Sc4FeTe in C2/c, no. 15 by HISS => density of states within about 0.4 eV of the Fermi energy 0.462 states/eV per atom
Ag2TeS3 in Cc, (010) surface, 5.7 Å film by DFT-r2SCAN => electron affinity χ 3.6 eV
Pd7Au2 in P-31m, no. 162, neutral Au on the Pd site (next to 2 Au and 10 Pd), 27 atoms per supercell by DFT-r2SCAN => density of states within about 0.4 eV of the Fermi energy 1.299 states/eV per atom
ZrGeO4 in I41/amd, no. 141, (110) surface, d_slab = 9.5 Å by DFT-HSE06 => surface energy per unit area 1.1 J/m^2
ScPd7As2 in I4/mmm, (100) surface, 6.0 Å film by DFT-PBEsol => workfunction 4.5 eV
AgCdGaTe3 in Cm, no. 8, (010) surface, d_slab = 6.7 Å by r²SCAN+D3(BJ) => electron affinity χ 3.9 eV
Ti2Pt6CuAg3 in Cm, no. 8 by r²SCAN+SOC => density of states within about 0.4 eV of the Fermi energy 0.421 states/eV per atom, ΔE_mix vs. Cmmm TiPt3Ag2 and Cmmm TiPt3Cu2 15.82 meV/atom
K4H4Se2Mo5O23 in C2, no. 5, F substituting for O (site 1 of 24), substitution level 1/46 by DFT-HSE06 => calculated highest occupied to lowest unoccupied eigenvalue gap 2.341 eV, total spin moment ms of the cell 1 μB, largest on-site spin moment 0.498 μB
SnSi2N4 in Pm, no. 6 by MACE-MPA-0 (machine-learned potential) => volume per atom 12 Å3/atom
Mn4AlGe in Pmc21, no. 26, neutral Mn on the Al site, 24-atom supercell, elemental reference states by optB86b-vdW (remark: doubtful: it includes the strain energy of another functional's geometry) => formation enthalpy 1.8 eV
Mo2Ir3Rh3 in P-6m2, no. 187, Pt substituting for Ir, substitution level 1/9 by AM05 (remark: doubtful: it includes the strain energy of another functional's geometry) => substitution energy 0.2 eV
CoPd5 in Cmmm, (100) surface, 5.7 Å film by PET-OMat-S (machine-learned potential) => surface energy per unit area 1.6 J/m^2
La2PdIn2 in C2/m, no. 12, (001) surface, d_slab = 11.3 Å by DFT-r2SCAN => surface energy per unit area 0.8 J/m^2
Y5Bi4Se in I4/m, no. 87, (100) surface, d_slab = 14.5 Å by HISS (remark: doubtful: it includes the strain energy of another functional's geometry) => surface energy per unit area 0.7 J/m^2
ScBiTe3 in R3m, no. 160 by HSE06+D3 => a 4.240 angstrom, c 30.78 angstrom, ρ 6.619 g cm⁻³, mean nearest-neighbor separation 2.950 angstrom, average spacing between adjacent layers 10.26 angstrom
Ta3W2Ru in P4/mmm, Fe substituting for W, 1 in 8 by optB88-vdW => density of states within about 0.4 eV of the Fermi energy 0.589 states/eV per atom, spin polarisation in the vicinity of the Fermi level 4.81 %, total spin moment ms of the cell 0.382 μB, largest on-site spin moment 0.616 μB
HfZr3C2S2 in P3m1, Br substituting for S (next to 3 Hf and 3 Zr), 1 in 8 by DFT-r2SCAN => a 3.422 angstrom, c 12.24 angstrom, mean dopant-site bond length (CN = 6) 2.781 angstrom, atomic volume change ΔΩ/Ω0 1.187 %
HfTiMoCo in F-43m, no. 216, (110) surface, d_slab = 6.6 Å by DFT (LDA) (remark: doubtful: it includes the strain energy of another functional's geometry) => surface energy per unit area 2.8 J/m^2
TiAgAl2 in P4mm, neutral Ag vacancy, 32-atom cell by DFT-HSE06 => density of states within about 0.4 eV of the Fermi energy 0.430 states/eV per atom
Ca5Pt2 in C2/c, no. 15, (001) surface, d_slab = 11.2 Å by SevenNet-l3i5 (machine-learned potential) => surface energy per unit area 0.5 J/m^2
Cu2GaAsSe4 in I-42m, no. 121, (100) surface, d_slab = 5.7 Å by DFT-r2SCAN => mean nearest-neighbor separation 2.309 angstrom, z_max − z_min of the slab's atomic positions 5.960 angstrom, shortest interatomic contact 2.279 angstrom
ordered Cd0.5Zn0.5S in Pna21, no. 33, (010) surface, d_slab = 11.9 Å by DFT-HSE06 => calculated band gap 3.1 eV
PtSbAs in P213, no. 198 by optB88-vdW => calculated highest occupied to lowest unoccupied eigenvalue gap 0.000 eV
Sr3As2 in Immm, no. 71, (010) surface, d_slab = 8.9 Å by DFT-HSE06 => electron affinity χ 2.7 eV
La2Rh3ZnP4 in P-4m2, no. 115 by HSEsol => density of states within about 0.4 eV of the Fermi energy 0.278 states/eV per atom
Ag2CdSnS3Se in Cm, no. 8, Pb substituting for Ag, substitution level 1/8 by DFT-r2SCAN => a 8.283 angstrom, cell length b 8.163 angstrom, c 7.324 angstrom, mean dopant-site bond length (CN = 4) 2.858 angstrom, atomic volume change ΔΩ/Ω0 2.306 %
CoNiGe4 in Fmmm, Sn substituting for Ge, 1 in 16 by DFT-r2SCAN => substitution energy 0.4 eV
Ti2CGe MAX phase in P63/mmc, neutral C vacancy, 32-atom cell by DFT-r2SCAN => density of states within about 0.4 eV of the Fermi energy 0.483 states/eV per atom
Heusler NbCo2Al in Fm-3m, no. 225, Ga substituting for Al, substitution level 1/8 by DFT-PBEsol => density of states within about 0.4 eV of the Fermi energy 0.511 states/eV per atom, total spin moment ms of the cell 15.96 μB, largest on-site spin moment 1.019 μB
CdHgTe2 in P3m1, neutral Cd-on-Te antisite (site 6 of 6), 36-atom cell, from the pure elements by DFT-PBEsol => formation enthalpy 1.9 eV
Sc3Zr in P63/mmc, (0001) surface, 10.1 Å film by DFT-PBEsol => surface energy per unit area 1.5 J/m^2
Pd4Pt2CoAl2 in Cm, no. 8 by DFT-r2SCAN => largest on-site spin moment 2.135 μB